Simulation summary

| compound | space group | theory | result |
|---|---|---|---|
| MgAl2Se4 | P3m1, trigonal | HSEsol | calculated least direct gap 0.52 eV; density 4.04 g/cm³; energy above competing phases 39 meV/atom |
| HgTlAs | Pnma | r²SCAN+rVV10 | shear modulus 15 GPa; Young's modulus 42 GPa |
| NaMgSb | P63mc, hexagonal | HSE | calculated least direct gap 1.47 eV |
| NaNi2O4 | P2/m | r²SCAN | density 4.47 g/cm³; energy above competing phases 19 meV/atom; cohesive energy 4.36 eV/atom |
| SrCO3 | R32 | r²SCAN | electronic permittivity by r2SCAN 2.50 |
| EuIn2P2 | P63/mmc, hexagonal | r²SCAN+rVV10 | calculated band gap 0.00 eV |
| AgPdF6 | P-1, triclinic | GGA-PBE | density 4.65 g/cm³; energy above competing phases -58 meV/atom; cohesive energy 2.88 eV/atom |
| WFeP2 | P63/mmc, hexagonal | r²SCAN | shear modulus 137.2 GPa; Young's modulus 333 GPa |
| AgBa2SbO6 | I4/m | HSE | calculated band gap 1.81 eV |
| TaMoOsP2 | P63mc | GGA-PBE | volume 15.0 Å³/atom |
| TlMnO2 | P-1, triclinic | GGA-PBEsol | volume 16.2 Å³/atom |
| IrTeI | P21/m, monoclinic | r²SCAN+D4 | energy of formation -0.23 eV/atom |
| ScRe2 | Fd-3m, cubic | r²SCAN | bulk modulus 236 GPa |
| CuCrO(PO4) | C2/c | r²SCAN | largest atomic moment 2.40 μB; magnetisation 0.28 T; lead of parallel spins over the best other order -42.3 meV per magnetic atom |
| Tl2HgO2 | Pbam, orthorhombic | HSE | calculated band gap 1.13 eV |
| Fe2OF3 | P-1, triclinic | r²SCAN+U | net moment 0.17 μB/atom |